## GaN (P63mc) with Mg on 2.08% of the Ga sites (9.2×10²⁰ cm⁻³), periodic array of neutral dopants, at the undoped r2SCAN lattice
r²SCAN results
remark: the same calculation in HSE06 missed its lab check
Δm*_opt/m*_opt due to SOC (undoped host, rigid bands, same p): 0.0 %

## aqueous cleavage of the Hf-O bond of Hf(OH)3-OY(OH)2(H2O) (a cluster model of doped or mixed HfO2) by HF, microsolvated by 3 extra waters, 1 mol/L etchant, metal binds the entering ligand first
ωB97M-V/SMD//B3LYP-D4 results
remark: this method missed its lab check; the metal has fewer neighbors than in many solids, so may react far more easily than its film; the metal may hold too few waters; ωB97M-V's barriers on metals are below measured ones; forms with a further bridge, which can be much lower, were left out
gas-phase electronic contribution to the activation free energy at 25 °C: 53.6 kJ/mol
ΔΔG‡_solv (continuum model, 25 °C): 7.2 kJ/mol
ZPE correction to the activation free energy at 25 °C: 0.8 kJ/mol
thermal enthalpy part of the Gibbs energy barrier at 25 °C: -1.5 kJ/mol
activation entropy term −TΔS‡ at 25 °C: 2.3 kJ/mol

## H/Ru(0001) (1 ML, fcc hollow), surface Ru atom (bonded to 4 H and 9 Ru; 0.1 Å above the adsorbate-free surface's top heavy atom) beside adsorbed atomic Br, at a coverage of 0.99/nm²
RPBE ΔSCF on r2SCAN+rVV10 geometries results
remark: a bond of the surface opens
Ru 3d5/2 XPS peak position on a Fermi-referenced binding-energy scale calibrated with one measured line: 279.97 eV
ruthenium 3d5/2 core-electron binding energy shift (ΔCEBE) from the same level in the substrate: -0.03 eV

## cyclo[C(CH₂CH₃)(SiI)CHCHCHCH]* → cyclo[C(CH₂CH₃)(Si)CHCHCHCH]* + I* on Ni-terminated δ-Ni₂Si(100) (axes b < a < c)
harmonic transition-state theory on r2SCAN+rVV10//rev-vdW-DF2 results
remark: the same calculation in rev-vdW-DF2 missed its lab check on barriers
lg(k_fwd/s⁻¹) at 200 °C: 11.0
lg(k_fwd/s⁻¹) at 300 °C: 11.4
lg(k_fwd/s⁻¹) at 400 °C: 11.6
common logarithm of the rate constant of the back reaction in s⁻¹ per site, at 300 °C and unit coverages: 1.5

## third transition state in the aqueous cleavage of the Si-N bond of Si(OH)3-NH2 (a cluster model of silicon nitride) by F⁻, 2 further explicit waters, etchant at 1 mol/L, associative path; at this point: H transfer
B3LYP-D4/C-PCM results
Si–N distance to the leaving group: 1.994 Å
abs(ν_imag): 774 cm⁻¹

## cleavage of bromine from surface-bound SiBrI₃, with SiI₃ and Br both staying adsorbed, on tetragonal WSi₂(112) terminated by silicon
rev-vdW-DF2 results
remark: the barrier may be far too high, as the path may not begin at the reactant's lowest pose; the saddle is mainly another motion than the bond's breaking; further bonds break past the saddle
transition-state Br–Si bond length for the bond being broken: 2.41 Å
absolute value of the transition-state imaginary frequency, frozen slab: 29 cm⁻¹
q_Bader(ads) at the TS: -0.85 e
E_ZPE(TS) − E_ZPE(IS): 0.00 eV

## amorphous 2:2:1 indium-gallium-zinc oxide, O atom (bonded to 2 In, 1 Ga and 1 Zn at 1.84 to 2.35 Å), pristine, quenched model 4
r²SCAN results
remark: such values missed their lab check; a learned potential made the glass
¹⁷O QCC (C_Q): -1.45 MHz
η (EFG): 0.84

## an adlayer of atomic F on Mo(321), 1.11 nm² cell
optB88-vdW//rev-vdW-DF2 results
remark: the surface itself rearranges; may be far too high, as forms that rebuild the surface were set aside
adsorbate formation energy averaged over the layer, 21.6 nm⁻², with the chemical potential set by F₂(g): -3.55 eV
adsorbate formation energy averaged over the layer, 23.4 nm⁻², with the chemical potential set by F₂(g): -3.46 eV

## antipolar orthorhombic (Pbca) ZrO2 with La on 6.25% of the cation sites, Ce on 3.12% of the cation sites and compensating vacancies on 1.56% of the O sites, stress-free, one quasi-random Zr29La2CeO63 cell
HSE06 on r2SCAN+rVV10 geometries results
remark: not checked against measurements
computed band-gap energy (counting any defect levels): 4.02 eV

## hydroxylated α-cristobalite SiO₂(101) with 4.9 single silanols per nm², reaction O-H* + SiPh(OMe)3 → O-SiPh(OMe)2* + MeOH (first ligand exchange), lateral cell area of 1.63 nm²
rev-vdW-DF2//r2SCAN+rVV10 results
remark: r2SCAN+rVV10 missed its lab check on barriers; a higher saddle may lie on the way
activation energy with respect to the adsorbed reactant: 1.11 eV
apparent barrier referenced to separated reactants: 0.04 eV
ΔE‡_rev (adsorbed products): 1.01 eV
overall energy barrier including desorption (largest rise from any state to a later one): 1.11 eV

## zinc-blende GaP, Cl interstitial (Clᵢ), at the lowest point of the migration energy curve
r²SCAN results
remark: a rival form or path lies close; not checked against measurements
lowest principal elastic dipole moment at charge +1 and EF = Ev (positive sign: defect expands the lattice): 7.2 eV
median eigenvalue of Pij for q = +1 and EF = Ev (positive = lattice expansion): 7.3 eV
largest principal value of the elastic dipole tensor in charge state +1 with the Fermi level at the VBM (positive for lattice expansion): 26.1 eV

## amorphous 2:1:2 indium-gallium-zinc oxide, In atom (bonded to 5 O and 1 H; to 6 O without the defect; 1.81 Å from the defect) at interstitial H (charge -1; as H on metal; nearest metals Zn at 1.7 Å, In at 1.8 Å, In at 2.4 Å, In at 3.1 Å and Zn at 3.6 Å)
LAK on r2SCAN geometries results
remark: such values missed their lab check, which had only other elements; a learned potential made the glass; usually not the lowest form at this charge
¹¹⁵In quadrupolar coupling constant C_Q: 169 MHz